Computed values

ordered In0.5Al0.5N in P4/mmm, tetragonal by PET-OMat-S (machine-learned potential) => ΔHf -0.2 eV atom⁻¹